First-principles data

Formula & Symmetry & Case & Functional & Remark & Energy of the lowest plasmon for the best-conducting or the mean polarisation [eV] \\
\hline
Zr$_{2}$Ag & I4/mmm & - & r2SCAN, for the best-conducting or the mean polarisation & - & 12.97 \\
SrCa$_{3}$Pd & P4/mmm & wavelength: 633, thickness: 10 & PBEsol, for the best-conducting or the mean polarisation & - & 9.04 \\
MgZrOs$_{2}$ & Fm$\bar{3}$m & - & r2SCAN+rVV10, for the best-conducting or the mean polarisation & - & 12.83 \\
Ta2BS2 & P-3m1 & wavelength: 633, thickness: 10 & r2SCAN, for the best-conducting or the mean polarisation & - & 21.94 \\
LiPtIn2 & Fm-3m & - & r2SCAN, for the best-conducting or the mean polarisation & - & 12.32 \\
AlB2-type YB$_{2}$ & P6/mmm & - & r2SCAN+rVV10, for the best-conducting or the mean polarisation & - & 1.31 \\
MgNiSb & Pnma & wavelength: 633, thickness: 10 & PBEsol, for the best-conducting or the mean polarisation & - & 15.33 \\
BaPt$_{2}$Bi$_{2}$ & P2$_{1}$/m & - & r2SCAN+rVV10, for the best-conducting or the mean polarisation & above a zero of ε1 at 2.30 eV that is too damped to count & 11.31 \\
Li$_{2}$PtSi & P6$_{3}$/mmc & - & r2SCAN, for the best-conducting or the mean polarisation & - & 8.92 \\
SrCu$_{3}$Si & P4/nmm & - & r2SCAN, for the best-conducting or the mean polarisation & above a zero of ε1 at 4.11 eV that is too damped to count & 12.14 \\
L21 YPd$_{2}$Sn & - & - & r2SCAN, for the best-conducting or the mean polarisation & - & 12.77 \\
TiW3P4 & Pm & - & r2SCAN, for the best-conducting or the mean polarisation & - & 22.60 \\
rocksalt YTe & Fm$\bar{3}$m & - & r2SCAN+rVV10, for the best-conducting or the mean polarisation & - & 16.10 \\
K$_{9}$Ca$_{3}$Rh$_{4}$Si$_{4}$ & P4/mmm & - & r2SCAN, for the best-conducting or the mean polarisation & - & 4.64 \\
KPt2Sn2 & P4/nmm & - & r2SCAN+rVV10, for the best-conducting or the mean polarisation & above a zero of ε1 at 4.51 eV that is too damped to count & 11.93 \\
NaLiAu & Pnma & wavelength: 633, thickness: 10 & PBE, for the best-conducting or the mean polarisation & - & 2.71 \\
Na$_{9}$Li$_{16}$Lu$_{6}$Ir$_{5}$ & P4/mmm & - & r2SCAN, for the best-conducting or the mean polarisation & above a zero of ε1 at 3.92 eV that is too damped to count & 10.19 \\
Li2Cd2Al & R-3m & - & r2SCAN, for the best-conducting or the mean polarisation & above a zero of ε1 at 1.12 eV that is too damped to count & 9.82 \\
PtBr$_{2}$F & Immm & - & r2SCAN, for the best-conducting or the mean polarisation & - & 3.29 \\
Ba$_{2}$Sr$_{2}$Hg & I4/mmm & wavelength: 555, thickness: 10 & PBEsol, for the best-conducting or the mean polarisation & - & 4.38 \\
TlTe$_{2}$ & I4/mmm & wavelength: 633, thickness: 10 & r2SCAN+rVV10, for the best-conducting or the mean polarisation & - & 2.90 \\
BaIn6Sb2 & P4/mmm & - & r2SCAN, for the best-conducting or the mean polarisation & - & 11.22 \\
HfPt$_{2}$ & I4/mmm & - & r2SCAN, for the best-conducting or the mean polarisation & - & 11.66 \\
YAl & Cmcm & - & r2SCAN, for the best-conducting or the mean polarisation & - & 13.45 \\
KPt2As2 & C2/m & - & r2SCAN+rVV10, for the best-conducting or the mean polarisation & above a zero of ε1 at 1.58 eV that is too damped to count & 13.84 \\
CsCl-type LiPb & - & - & r2SCAN+rVV10, for the best-conducting or the mean polarisation & - & 12.82 \\
Mg$_{6}$Pd & I4/mmm & - & r2SCAN, for the best-conducting or the mean polarisation & - & 10.81 \\
YAu2Sn & Fm-3m & wavelength: 633, thickness: 10 & PBE, for the best-conducting or the mean polarisation & - & 12.24 \\
Lu$_{2}$IrPd & Fm$\bar{3}$m & wavelength: 633, thickness: 10 & PBEsol, for the best-conducting or the mean polarisation & above a zero of ε1 at 2.65 eV that is too damped to count & 11.30 \\
Li$_{2}$Mg$_{2}$In & R$\bar{3}$m & wavelength: 250, thickness: 10 & PBE, for the best-conducting or the mean polarisation & - & 10.45 \\
V$_{6}$Si$_{5}$ & Ibam & wavelength: 633, thickness: 10 & r2SCAN, for the best-conducting or the mean polarisation & above a zero of ε1 at 0.76 eV that is too damped to count & 21.03 \\
YCuAl2 & Cmcm & - & r2SCAN, for the best-conducting or the mean polarisation & above a zero of ε1 at 0.57 eV that is too damped to count & 14.57 \\